## monoclinic HfO2, O interstitial paired with an O interstitial, charge +1, spin 1/2, about C1 symmetry, nucleus: O with 1 O at 1.46 Å and 3 Hf at 2.11 to 2.37 Å, part of the defect, 3.79 Å from the atom with the most spin
PBEsol on HSE06 geometries results
¹⁷O Fermi contact term: 0.41 MHz
uniaxial hyperfine constant b of the oxygen-17 nucleus (A∥ = a + 2b): -0.14 MHz
quadrupolar coupling constant χ of oxygen-17: -16.6 MHz
spin density integrated over the atom's Voronoi cell: -0.001 electrons

## BaZrO3 perovskite, epitaxial (111) film, +2% in-plane biaxial strain, R-3c symmetry
r2SCAN+rVV10 results
remark: not checked against measurements
mean distance between barium and its coordinating neighbours: 2.986 angstrom
length of the shortest bond to any barium atom: 2.956 angstrom
effective CN of Ba atoms: 11.9
maximum Ba displacement from the ideal position: 0.00 angstrom
mean distance between zirconium and its coordinating neighbours: 2.116 angstrom
length of the shortest bond to any zirconium atom: 2.116 angstrom

## amorphous InGaZnO4, O atom (neighbours Zn at 1.90 Å (which has 3 O), Zn at 2.00 Å (4 O), In at 2.17 Å (5 O); 2.03 Å from the defect) at an O vacancy (charge +2; the missing O was bonded to 1 In and 3 Zn; nearest metals Zn at 2.2 Å, In at 2.2 Å, Zn at 2.4 Å, Zn at 2.5 Å and Zn at 3.3 Å)
LAK with a full core hole on r2SCAN geometries results
remark: such values missed their lab check; a learned potential made the glass
defect-induced shift of the same atom's O K-edge onset: -0.03 eV
O K-edge XANES centroid shift (same atom, with defect minus without): -0.77 eV

## alpha-quartz SiO2, interstitial C, charge -1, spin 1/2, about C1 symmetry, nucleus: O with 1 C at 1.33 Å and 1 Si at 1.84 Å, part of the defect, 1.33 Å from the atom with the most spin
DD-PBE0 on HSE06 geometries results
¹⁷O Fermi contact term: -40.9 MHz
uniaxial hyperfine constant b of the oxygen-17 nucleus (A∥ = a + 2b): -36.4 MHz
spin density integrated over the atom's Voronoi cell: 0.196 electrons

## the aqueous cleavage of the Si-N bond of Si(NH2)2F-NH2 (a cluster model of silicon nitride) by F⁻, 3 further explicit waters, etchant at 1 mol/L, associative path
ωB97M-V/C-PCM//B3LYP-D4 results
remark: this method missed its lab check
G_rel of the 3rd TS (Si-F bond-forming step, T = 25 °C, zero at separated reactants): 78.3 kJ/mol
Gibbs free energy of the fourth intermediate (adduct) relative to the separated reactants at 25 °C: 39.2 kJ/mol
Gibbs free energy change at 25 °C on going from the separated reactants to transition state 4 (breaking of the Si-N bond): 37.1 kJ/mol
Gibbs free energy of the product complex relative to the separated reactants at 25 °C: -33.5 kJ/mol

## SiC* → C* + Si* on Al/Co-terminated CoAl(110)
harmonic transition-state theory on RPBE//rev-vdW-DF2 results
log10 of the forward rate constant in s⁻¹ at 200 °C: 8.6
log10 of the forward rate constant in s⁻¹ at 300 °C: 9.3
log10 of the forward rate constant in s⁻¹ at 400 °C: 9.9
common logarithm of the rate constant of the back reaction in s⁻¹ per site, at 300 °C and unit coverages: 5.2

## cubic InP in F-43m, O on the P site paired with N on the P site, charge 0, Cs symmetry, atom: the defect's O, with 3 In as neighbours
r2SCAN results
highest single-atom vibrational wavenumber with all other atoms frozen: 385 cm⁻¹
single-atom vibrational frequency along the axis of intermediate stiffness with all other atoms frozen: 372 cm⁻¹
Einstein wavenumber along the softest principal axis (all other atoms fixed): 174 cm⁻¹

## the gas-phase ion-pair formation e⁻ + W(NMe2) → W⁺ + NMe2⁻ + e⁻
r2SCAN-D4//ωB97X-D3(BJ) results
remark: not checked against measurements
0 K thermochemical threshold energy: 10.53 eV